Crystal; Space group; Case; Functional; Remark; Result
amorphous oxide with a metal composition of In:Ga:Zn = 4:1:1; -; In atom (bonded to 7 O at 2.09 to 2.50 Å), non-defective cell, melt-quench realization 6; HSE06 on r2SCAN geometries; "such values missed their lab check, which had only other elements; a learned potential made the glass"; quadrupole coupling C_Q of ¹¹⁵In -246 MHz
Co; #194; [0001] tensile test at a constant confining pressure of 4 GPa, other stresses relaxed, stress and strain measured from the hydrostatically compressed state; PBEsol; past the first instability in PBEsol; "transverse strain (along [2-1-10], at 27.5% tensile strain) -3.4 %; transverse strain (along [2-1-10], at 30% tensile strain) -3.6 %; transverse strain (along [2-1-10], at 32.5% tensile strain) -3.8 %; transverse strain (along [2-1-10], at 35% tensile strain) -3.8 %"
polar orthorhombic (Pca21) ZrO2 with Sn on 6.25% of the cation sites; -; -2% biaxially strained (111) film, disorder represented by a single Zr30Sn2O64 SQS, concerted polarization flip along the tetragonal pathway; r2SCAN; not checked against measurements; "switching barrier 35.8 meV per formula unit; energy of the reversed state relative to the start, with the dopants left in place -3.7 meV per formula unit; spontaneous polarization (half the charge switched along c) 54.3 μC/cm²"
gaseous Sn(dmae); -; name: (2-dimethylaminoethoxo)tin; ωB97M-V//ωB97X-D3(BJ); not checked against measurements; adiabatic electron affinity (the anion is rearranged) 0.29 eV
ZrSi2; #63; freestanding 4.71-nm-thick (010)-oriented thin film, 31 atomic planes, Si termination top and bottom, bulk-truncated d_12(Si–Zr) = 2.14 Å, 300 K, I ∥ [100]; PBEsol + non-self-consistent spin-orbit coupling on rescaled r2SCAN geometries; not checked against measurements; "ballistic conductance per width 19.0 G₀/nm; ballistic conductance per cross-sectional area 0.315 ×10¹⁵ S/m²; ratio to the bulk's ballistic conductance per area 0.928; ratio to the bulk's conductivity (at the same constant relaxation time) 0.745"
aminated monoclinic HfO2(001) (bridging NH2: 3.8 nm⁻², bridging OH: 3.8 nm⁻²); -; Hf atom (bonded to 4 Cl, and to O and N of the surface) of intact adsorbed HfCl4, 0.95 nm⁻² coverage; r2SCAN ΔSCF on r2SCAN+rVV10 geometries; "not checked against measurements; the surface is metastable, as it has a lower form; less sure for a transition metal in a compound"; "core-level Hf 4f7/2 binding-energy shift (relative to Hf bonded to 4 Cl in gaseous HfCl4) -2.67 eV; initial-state part of the Hf 4f7/2 shift (relative to Hf bonded to 4 Cl in gaseous HfCl4) -1.43 eV; final-state (screening) part of the Hf 4f7/2 shift (relative to Hf bonded to 4 Cl in gaseous HfCl4) -1.24 eV"
C2/m β-Ga2O3 with 8.33% V-for-Ga substitution (3.2×10²¹ dopants per cm³); -; r2SCAN cell dimensions of the dopant-free crystal, periodic neutral dopants on 6-coordinate sites with O ligands, spin-orbit effects excluded; r2SCAN; not checked against measurements; dopant scattering potential for electrons (rms matrix element times cell volume, between states 0.87 Å⁻¹ apart and 1.74 eV from the band edge) 26 eV Å³
Ni2Al3; #164; Mn incorporated on the Al sublattice, energetically preferred site among the inequivalent ones; r2SCAN; not checked against measurements; solution energy (against bulk Mn and bulk Al) 1.05 eV
added Pt atom in a-SiN:H (H content 20 at.%); -; in charge state +4, E_F = (E_VBM + E_CBM)/2, averaged over the most favourable site per cell; PBEsol on r2SCAN geometries; "not checked against measurements; the glass is a bond-switching model; charge or spin leaves the guest in some cells; the guest binds to a flaw of the glass in some cells; this method may prefer other sites"; "solution energy (against bulk Pt) 8.35 eV; solution energy (against a free Pt atom) 1.93 eV"
amorphous In-Zn mixed oxide with a molar In-to-Zn ratio of 1:5; -; "O atom (bonded to 1 In and 3 Zn; 3.82 Å from the defect) at an O vacancy (charge +2; the missing O was bonded to 4 Zn; nearest metals Zn at 1.9 Å, Zn at 2.0 Å, Zn at 2.1 Å, Zn at 2.9 Å and Zn at 3.3 Å)"; LAK on r2SCAN geometries; "such values missed their lab check; a learned potential made the glass"; quadrupole coupling C_Q of ¹⁷O 2.60 MHz
gaseous SbMe2(OiPr)⁺; -; doublet, cation of: isopropoxodimethylantimony; ωB97X-D3(BJ); -; zero-point energy 4.673 eV
gas-phase ion-pair formation e⁻ + W(O)Et4 → W(O)Et3⁺ + C2H5⁻ + e⁻; -; -; r2SCAN-D4//ωB97X-D3(BJ); not checked against measurements; thermochemical threshold energy at 0 K 8.14 eV
(101)-oriented alpha-cristobalite SiO2 with 4.9 Q3 Si-OH surface sites per nm²; -; band of the symmetric C-H stretch of CH3 bonded to O (2 modes per cell) at the reacting site after the step O-Hf(OMe)3* + H2O → O-Hf(OH)(OMe)2* + MeOH (earlier: Hf(OMe)4 monomer binds at O-H and loses OMe as MeOH), cell area 1.6 nm²; r2SCAN+rVV10; the product may have lower forms; "mean length of the stretching bonds 1.095 Å; Cartesian force constant between the bond's two atoms (along the bond) 29.1 eV/Å²"
ferroelectric Pca2_1 Hf0.5Zr0.5O2(001) film sandwiched between Au(110) electrodes under short-circuit conditions; -; 8-cation-plane slab with ordered cations, fcc Au epitaxially strained to the slab, atomically abrupt contacts, no domain walls, zero of polarization at cubic fluorite; PBEsol with a finer k-mesh on r2SCAN+rVV10 geometries; "the same calculation in r2SCAN+rVV10 missed its lab check; the electrode is strained by up to 6.0%; an electrode reconstructed; includes any change in the interface's bonding"; change in the electron barrier on polarization switching (pointing away from the electrode minus toward it) -0.09 eV
Pr-doped monoclinic HfO2 (P21/c) with Pr on 18.8% of cation sites and charge-compensating vacancies on 4.69% of O sites; -; cell and ions relaxed to zero stress, single Hf26Pr6O61 SQS cell; r2SCAN+rVV10; -; "monoclinic angle 97.4 degrees; volume per cation site 35.97 Å³"
InGaZnO4 in a low-density amorphous state at 5.24 g/cm³; -; "O atom (bonded to 4 In; 3.48 Å from the defect) at interstitial H (charge -1; as a hydroxyl; nearest metals Zn at 2.6 Å, In at 2.7 Å, Ga at 3.4 Å, Ga at 3.5 Å and Zn at 3.6 Å)"; LAK on r2SCAN geometries; "such values missed their lab check; a learned potential made the glass; metals trap two of the electrons, and in HSE06 such forms are almost never as stable as charge +1; includes a lasting rearrangement of the glass"; quadrupole coupling C_Q of ¹⁷O 2.05 MHz
ordered Hf0.5Zr0.5O2; #7; Sr incorporated on the Hf sublattice, total magnetic moment 1 μB for q = -1 and 0 μB for q = -2; HISS; "one charge is never the lowest (negative U); such values missed their lab check"; "relaxation energy (charge -1, from the geometry of charge -2) 1.45 eV; Huang Rhys factor (charge -1, from the geometry of charge -2) 39; effective phonon energy (charge -1, along the -1/-2 configuration coordinate) 33 meV; relaxation energy (charge -2, from the geometry of charge -1) 1.77 eV; Huang Rhys factor (charge -2, from the geometry of charge -1) 48; effective phonon energy (charge -2, along the -1/-2 configuration coordinate) 34 meV"
wurtzite AlN; P63mc; Co on Al's site, charge +2, no free-carrier scattering, 1e20 defects/cm³; r2SCAN + T-matrix and Boltzmann transport; this method missed its lab check on dopants that give free carriers; "mean phonon-defect scattering rate from the mass change alone (2 THz) 0.18 ns⁻¹; mean phonon-defect scattering rate from the mass change alone (3 THz) 1.1 ns⁻¹; mean phonon-defect scattering rate from the mass change alone (4 THz) 4.8 ns⁻¹; mean phonon-defect scattering rate from the mass change alone (6 THz) 72 ns⁻¹; mean phonon-defect scattering rate from the mass change alone (8 THz) 55 ns⁻¹; mean phonon-defect scattering rate from the mass change alone (12 THz) 45 ns⁻¹"
amorphous In-Zn mixed oxide with a molar In-to-Zn ratio of 2:1; -; "O atom (bonded to 2 In and 2 Zn; 3.49 Å from the defect) at an O vacancy (charge 0; the missing O was bonded to 1 In and 2 Zn; nearest metals Zn at 1.7 Å, In at 1.8 Å, Zn at 2.4 Å, In at 3.5 Å and In at 3.5 Å)"; r2SCAN; "such values missed their lab check; a learned potential made the glass; includes a lasting rearrangement of the glass"; "quadrupole coupling C_Q of ¹⁷O -1.77 MHz; field-gradient asymmetry η 0.77"
H2PO4⁻-induced splitting of the Si–N bond of the water-solvated silicon nitride cluster SiH(OH)2-NHSiH3; -; 1 M etchant, 3 more waters treated explicitly, associative channel; ωB97M-V/SMD//B3LYP-D4; this method missed its lab check; "electronic energy of the reactant complex relative to the separated reactants -55.7 kJ/mol; electronic energy of the first transition state relative to the separated reactants (Si-O forms) -14.5 kJ/mol; electronic energy of the intermediate relative to the separated reactants (adduct) -70.4 kJ/mol; electronic energy of the product complex relative to the separated reactants -82.4 kJ/mol"
acidic W–O hydrolysis (cluster: WO2(OH)-OWO2OH, model for: WO3, etchant: aq. H3O⁺); -; 1 additional explicit water molecule(s), etchant 1 mol/L, hydrolysis pathway; ωB97M-V/C-PCM//B3LYP-D4; "this method missed its lab check; includes the metal's uptake of water; the metal may hold too few waters; with so few waters the separated reactants lie too high, so the etchant seems too reactive; forms with a further bridge, which can be much lower, were left out"; "Gibbs energy of the reactant complex relative to the separated reactants (25 °C) -15.5 kJ/mol; Gibbs energy of the product complex relative to the separated reactants (25 °C) 55.4 kJ/mol"
O vacancy with added Se near the amorphous SiO2/amorphous InGaZnO4 interface; -; at a depth of 1.3 Å in amorphous InGaZnO4 from interface 1; HSE06; "one site in one model; the passivant doesn't stay bonded at the defect; this method missed its lab check"; isotropic Se-77 hyperfine coupling of the atom with the most spin (charge state +5) -76.1 MHz
second transition state in the aqueous cleavage of the Si-N bond of Si(NHSiH3)(OH)2-NHSiH3 (a silicon nitride cluster model) by HF with H3PO4; -; "3 further explicit waters, etchant at 1 mol/L, its parts already together, associative path; at this point: Si-N breaks"; ωB97M-V/SMD//B3LYP-D4; -; "Si-N Wiberg bond order (bond to the leaving group) 0.12; intrinsic atomic orbital charge on the central Si 1.91 e; intrinsic atomic orbital charge on the leaving N -1.00 e"
monoclinic ZrO2; #14; complex formed by C incorporated on the O sublattice and C incorporated on the O sublattice, charge +1, spin 1/2, on the O site with 3 Zr at a mean 2.09 Å and the O site with 3 Zr at a mean 2.09 Å, about C1 symmetry, nucleus: Zr with 5 O at 2.09 to 2.20 Å and 2 C at 2.24 to 2.33 Å, 2.33 Å from the atom with the most spin; r2SCAN on HSE06 geometries; "hardly checked against measurements for such a metal; the orbital term is left out, and may be large; the isotropic part lacks core polarization; in a test radical the isotropic part was over 25% off the all-electron value"; axial ⁹¹Zr hyperfine coupling b (A∥ = a + 2b) -15.3 MHz